First-principles data

formula; case; theory; remark; result
neutral O atom interacting with a neutral Fe atom in vacuum; lowest electronic state found, head-on collision, by centre-of-mass energy; scalar-relativistic LDA; not checked against measurements; "minimum interatomic separation R_min in a collision at 1 eV 1.176 Å; minimum interatomic separation R_min in a collision at 3 eV 1.139 Å; minimum interatomic separation R_min in a collision at 10 eV 1.047 Å; minimum interatomic separation R_min in a collision at 30 eV 0.907 Å; minimum interatomic separation R_min in a collision at 100 eV 0.713 Å; minimum interatomic separation R_min in a collision at 300 eV 0.546 Å"
neutral B atom interacting with a neutral Ar atom in vacuum; lowest electronic state found, head-on collision, by centre-of-mass energy; scalar-relativistic MP2; not checked against measurements; "minimum interatomic separation R_min in a collision at 1 eV 2.002 Å; minimum interatomic separation R_min in a collision at 3 eV 1.588 Å; minimum interatomic separation R_min in a collision at 10 eV 1.243 Å; minimum interatomic separation R_min in a collision at 30 eV 0.994 Å; minimum interatomic separation R_min in a collision at 100 eV 0.732 Å; minimum interatomic separation R_min in a collision at 300 eV 0.4828 Å"
neutral Li atom interacting with a neutral Nb atom in vacuum; lowest electronic state found, head-on collision, by centre-of-mass energy; scalar-relativistic PBE0; not checked against measurements; "minimum interatomic separation R_min in a collision at 1000 eV 0.3138 Å; minimum interatomic separation R_min in a collision at 3000 eV 0.1803 Å"
neutral Na atom interacting with a neutral Ni atom in vacuum; lowest electronic state found, head-on collision, by centre-of-mass energy; scalar-relativistic r2SCAN; not checked against measurements; "minimum interatomic separation R_min in a collision at 1000 eV 0.4211 Å; minimum interatomic separation R_min in a collision at 3000 eV 0.2775 Å"
neutral Ge atom interacting with a neutral Ba atom in vacuum; lowest electronic state found, head-on collision, by centre-of-mass energy; scalar-relativistic PBE0; not checked against measurements; "minimum interatomic separation R_min in a collision at 1 eV 2.125 Å; minimum interatomic separation R_min in a collision at 3 eV 1.982 Å; minimum interatomic separation R_min in a collision at 10 eV 1.748 Å; minimum interatomic separation R_min in a collision at 30 eV 1.488 Å; minimum interatomic separation R_min in a collision at 100 eV 1.179 Å; minimum interatomic separation R_min in a collision at 300 eV 0.912 Å"
neutral Mg atom interacting with a neutral Si atom in vacuum; lowest electronic state found, head-on collision, by centre-of-mass energy; scalar-relativistic r2SCAN; not checked against measurements; "minimum interatomic separation R_min in a collision at 1000 eV 0.3659 Å; minimum interatomic separation R_min in a collision at 3000 eV 0.225 Å"
isolated neutral Cs–Cs atom pair; lowest electronic state found, head-on collision, by centre-of-mass energy; scalar-relativistic LDA; not checked against measurements; "minimum interatomic separation R_min in a collision at 1 eV 2.820 Å; minimum interatomic separation R_min in a collision at 3 eV 2.500 Å; minimum interatomic separation R_min in a collision at 10 eV 2.125 Å; minimum interatomic separation R_min in a collision at 30 eV 1.774 Å; minimum interatomic separation R_min in a collision at 100 eV 1.382 Å; minimum interatomic separation R_min in a collision at 300 eV 1.045 Å"
neutral B atom interacting with a neutral Cd atom in vacuum; lowest electronic state found, head-on collision, by centre-of-mass energy; scalar-relativistic CCSD(T); not checked against measurements; "minimum interatomic separation R_min in a collision at 1 eV 1.835 Å; minimum interatomic separation R_min in a collision at 3 eV 1.632 Å; minimum interatomic separation R_min in a collision at 10 eV 1.355 Å; minimum interatomic separation R_min in a collision at 30 eV 1.080 Å; minimum interatomic separation R_min in a collision at 100 eV 0.812 Å; minimum interatomic separation R_min in a collision at 300 eV 0.605 Å"
neutral H atom interacting with a neutral Ti atom in vacuum; lowest electronic state found, head-on collision, by centre-of-mass energy; scalar-relativistic LDA; not checked against measurements; "minimum interatomic separation R_min in a collision at 1 eV 1.118 Å; minimum interatomic separation R_min in a collision at 3 eV 1.029 Å; minimum interatomic separation R_min in a collision at 10 eV 0.849 Å; minimum interatomic separation R_min in a collision at 30 eV 0.643 Å; minimum interatomic separation R_min in a collision at 100 eV 0.4364 Å; minimum interatomic separation R_min in a collision at 300 eV 0.2778 Å"
neutral Ge atom interacting with a neutral Tl atom in vacuum; lowest electronic state found, head-on collision, by centre-of-mass energy; scalar-relativistic r2SCAN; "not checked against measurements; lacks spin-orbit coupling, which matters here"; "minimum interatomic separation R_min in a collision at 1 eV 1.995 Å; minimum interatomic separation R_min in a collision at 3 eV 1.875 Å; minimum interatomic separation R_min in a collision at 10 eV 1.663 Å; minimum interatomic separation R_min in a collision at 30 eV 1.431 Å; minimum interatomic separation R_min in a collision at 100 eV 1.166 Å"
neutral C atom interacting with a neutral Cs atom in vacuum; lowest electronic state found, head-on collision, by centre-of-mass energy; scalar-relativistic Hartree-Fock; not checked against measurements; "minimum interatomic separation R_min in a collision at 1 eV 2.024 Å; minimum interatomic separation R_min in a collision at 3 eV 1.842 Å; minimum interatomic separation R_min in a collision at 10 eV 1.488 Å; minimum interatomic separation R_min in a collision at 30 eV 1.213 Å; minimum interatomic separation R_min in a collision at 100 eV 0.927 Å; minimum interatomic separation R_min in a collision at 300 eV 0.667 Å"
neutral Ne atom interacting with a neutral Na atom in vacuum; lowest electronic state found, head-on collision, by centre-of-mass energy; scalar-relativistic ωB97M-V; not checked against measurements; "minimum interatomic separation R_min in a collision at 1000 eV 0.318 Å; minimum interatomic separation R_min in a collision at 3000 eV 0.1859 Å"
neutral O atom interacting with a neutral Os atom in vacuum; lowest electronic state found, head-on collision, by centre-of-mass energy; scalar-relativistic ωB97M-V; not checked against measurements; "minimum interatomic separation R_min in a collision at 300 eV 0.680 Å; minimum interatomic separation R_min in a collision at 1000 eV 0.4828 Å; minimum interatomic separation R_min in a collision at 3000 eV 0.328 Å"
an isolated pair of neutral H and Kr atoms; lowest electronic state found, head-on collision, by centre-of-mass energy; scalar-relativistic CCSD(T); not checked against measurements; "minimum interatomic separation R_min in a collision at 1 eV 1.759 Å; minimum interatomic separation R_min in a collision at 3 eV 1.369 Å; minimum interatomic separation R_min in a collision at 10 eV 0.987 Å; minimum interatomic separation R_min in a collision at 30 eV 0.734 Å; minimum interatomic separation R_min in a collision at 100 eV 0.4926 Å; minimum interatomic separation R_min in a collision at 300 eV 0.3063 Å"
neutral Ar atom interacting with a neutral Br atom in vacuum; lowest electronic state found, head-on collision, by centre-of-mass energy; scalar-relativistic ωB97M-V; not checked against measurements; "minimum interatomic separation R_min in a collision at 1000 eV 0.532 Å; minimum interatomic separation R_min in a collision at 3000 eV 0.3578 Å"
neutral Sr atom interacting with a neutral Re atom in vacuum; lowest electronic state found, head-on collision, by centre-of-mass energy; scalar-relativistic LDA; not checked against measurements; "minimum interatomic separation R_min in a collision at 300 eV 0.939 Å; minimum interatomic separation R_min in a collision at 1000 eV 0.698 Å; minimum interatomic separation R_min in a collision at 3000 eV 0.514 Å"
isolated neutral Re–Re atom pair; lowest electronic state found, head-on collision, by centre-of-mass energy; scalar-relativistic r2SCAN; "not checked against measurements; lacks spin-orbit coupling, which matters here"; "minimum interatomic separation R_min in a collision at 1 eV 1.719 Å; minimum interatomic separation R_min in a collision at 3 eV 1.671 Å; minimum interatomic separation R_min in a collision at 10 eV 1.563 Å; minimum interatomic separation R_min in a collision at 30 eV 1.409 Å; minimum interatomic separation R_min in a collision at 100 eV 1.196 Å"
an isolated pair of neutral Al and Hg atoms; lowest electronic state found, head-on collision, by centre-of-mass energy; scalar-relativistic ωB97M-V; not checked against measurements; "minimum interatomic separation R_min in a collision at 1 eV 2.110 Å; minimum interatomic separation R_min in a collision at 3 eV 1.898 Å; minimum interatomic separation R_min in a collision at 10 eV 1.618 Å; minimum interatomic separation R_min in a collision at 30 eV 1.345 Å; minimum interatomic separation R_min in a collision at 100 eV 1.060 Å; minimum interatomic separation R_min in a collision at 300 eV 0.815 Å"
neutral Fe atom interacting with a neutral Pb atom in vacuum; lowest electronic state found, head-on collision, by centre-of-mass energy; scalar-relativistic LDA; "not checked against measurements; lacks spin-orbit coupling, which matters here"; "minimum interatomic separation R_min in a collision at 1 eV 1.859 Å; minimum interatomic separation R_min in a collision at 3 eV 1.783 Å; minimum interatomic separation R_min in a collision at 10 eV 1.618 Å; minimum interatomic separation R_min in a collision at 30 eV 1.405 Å; minimum interatomic separation R_min in a collision at 100 eV 1.141 Å"
an isolated pair of neutral As and Os atoms; lowest electronic state found, head-on collision, by centre-of-mass energy; scalar-relativistic MP2; "not checked against measurements; lacks spin-orbit coupling, which matters here"; "minimum interatomic separation R_min in a collision at 1 eV 1.755 Å; minimum interatomic separation R_min in a collision at 3 eV 1.692 Å; minimum interatomic separation R_min in a collision at 10 eV 1.561 Å; minimum interatomic separation R_min in a collision at 30 eV 1.387 Å; minimum interatomic separation R_min in a collision at 100 eV 1.141 Å; minimum interatomic separation R_min in a collision at 300 eV 0.907 Å"
neutral O atom interacting with a neutral Nb atom in vacuum; lowest electronic state found, head-on collision, by centre-of-mass energy; scalar-relativistic r2SCAN; not checked against measurements; "minimum interatomic separation R_min in a collision at 1000 eV 0.4348 Å; minimum interatomic separation R_min in a collision at 3000 eV 0.2836 Å"
neutral V atom interacting with a neutral Ga atom in vacuum; lowest electronic state found, head-on collision, by centre-of-mass energy; scalar-relativistic r2SCAN; "not checked against measurements; r2SCAN's free V atom has a configuration that isn't the lowest in CCSD(T)"; "minimum interatomic separation R_min in a collision at 1 eV 1.852 Å; minimum interatomic separation R_min in a collision at 3 eV 1.734 Å; minimum interatomic separation R_min in a collision at 10 eV 1.509 Å; minimum interatomic separation R_min in a collision at 30 eV 1.257 Å; minimum interatomic separation R_min in a collision at 100 eV 0.987 Å"
neutral As atom interacting with a neutral Ru atom in vacuum; lowest electronic state found, head-on collision, by centre-of-mass energy; scalar-relativistic r2SCAN; not checked against measurements; "minimum interatomic separation R_min in a collision at 1 eV 1.739 Å; minimum interatomic separation R_min in a collision at 3 eV 1.672 Å; minimum interatomic separation R_min in a collision at 10 eV 1.533 Å; minimum interatomic separation R_min in a collision at 30 eV 1.345 Å; minimum interatomic separation R_min in a collision at 100 eV 1.104 Å; minimum interatomic separation R_min in a collision at 300 eV 0.866 Å"
neutral Tc atom interacting with a neutral Sn atom in vacuum; lowest electronic state found, head-on collision, by centre-of-mass energy; scalar-relativistic PBE0; not checked against measurements; "minimum interatomic separation R_min in a collision at 1000 eV 0.703 Å; minimum interatomic separation R_min in a collision at 3000 eV 0.504 Å"
an isolated pair of neutral Mn and Tl atoms; lowest electronic state found, head-on collision, by centre-of-mass energy; scalar-relativistic ωB97M-V; "not checked against measurements; lacks spin-orbit coupling, which matters here"; "minimum interatomic separation R_min in a collision at 1 eV 2.233 Å; minimum interatomic separation R_min in a collision at 3 eV 2.023 Å; minimum interatomic separation R_min in a collision at 10 eV 1.732 Å; minimum interatomic separation R_min in a collision at 30 eV 1.457 Å; minimum interatomic separation R_min in a collision at 100 eV 1.149 Å"
an isolated pair of neutral K and Ge atoms; lowest electronic state found, head-on collision, by centre-of-mass energy; scalar-relativistic MP2; not checked against measurements; "minimum interatomic separation R_min in a collision at 1 eV 2.172 Å; minimum interatomic separation R_min in a collision at 3 eV 1.978 Å; minimum interatomic separation R_min in a collision at 10 eV 1.621 Å; minimum interatomic separation R_min in a collision at 30 eV 1.319 Å; minimum interatomic separation R_min in a collision at 100 eV 1.014 Å; minimum interatomic separation R_min in a collision at 300 eV 0.746 Å"
an isolated pair of neutral P and Lu atoms; lowest electronic state found, head-on collision, by centre-of-mass energy; scalar-relativistic LDA; not checked against measurements; "minimum interatomic separation R_min in a collision at 1000 eV 0.564 Å; minimum interatomic separation R_min in a collision at 3000 eV 0.3961 Å"
neutral Zr atom interacting with a neutral Pt atom in vacuum; lowest electronic state found, head-on collision, by centre-of-mass energy; scalar-relativistic r2SCAN; "not checked against measurements; r2SCAN's free Zr atom has a configuration that isn't the lowest in CCSD(T); lacks spin-orbit coupling, which matters here"; "minimum interatomic separation R_min in a collision at 1 eV 1.731 Å; minimum interatomic separation R_min in a collision at 3 eV 1.685 Å; minimum interatomic separation R_min in a collision at 10 eV 1.574 Å; minimum interatomic separation R_min in a collision at 30 eV 1.408 Å; minimum interatomic separation R_min in a collision at 100 eV 1.175 Å"
neutral Ca atom interacting with a neutral Sr atom in vacuum; lowest electronic state found, head-on collision, by centre-of-mass energy; scalar-relativistic Hartree-Fock; not checked against measurements; "minimum interatomic separation R_min in a collision at 1 eV 3.085 Å; minimum interatomic separation R_min in a collision at 3 eV 2.520 Å; minimum interatomic separation R_min in a collision at 10 eV 1.909 Å; minimum interatomic separation R_min in a collision at 30 eV 1.493 Å; minimum interatomic separation R_min in a collision at 100 eV 1.109 Å; minimum interatomic separation R_min in a collision at 300 eV 0.824 Å"
isolated neutral Tc–Tc atom pair; lowest electronic state found, head-on collision, by centre-of-mass energy; scalar-relativistic ωB97M-V; not checked against measurements; "minimum interatomic separation R_min in a collision at 1000 eV 0.679 Å; minimum interatomic separation R_min in a collision at 3000 eV 0.4812 Å"
neutral Zn atom interacting with a neutral Nb atom in vacuum; lowest electronic state found, head-on collision, by centre-of-mass energy; scalar-relativistic MP2; "not checked against measurements; less sure, as one determinant describes the pair poorly"; minimum interatomic separation R_min in a collision at 10 eV 1.618 Å
neutral Mo atom interacting with a neutral Sn atom in vacuum; lowest electronic state found, head-on collision, by centre-of-mass energy; scalar-relativistic MP2; "not checked against measurements; less sure, as one determinant describes the pair poorly"; minimum interatomic separation R_min in a collision at 30 eV 1.509 Å